Computed values

When MgZnO2 (Pmn21) is calculated with DFT-r2SCAN, the incompressibility is 137 GPa. We ran PET-OMAD-S (machine-learned potential) on pyrite-type ZnSe2 (Pa-3) and found that its incompressibility is 63 GPa. When Al2AsP (P21/m) is calculated with PET-MAD-S 1.6 (machine-learned potential), the incompressibility is 73 GPa. When cubic ordered Cd<sub>0.5</sub>Zn<sub>0.5</sub>In<sub>2</sub>O<sub>4</sub> (F-43m, #216) is calculated with SevenNet-l3i5 (machine-learned potential), the incompressibility is 137 GPa.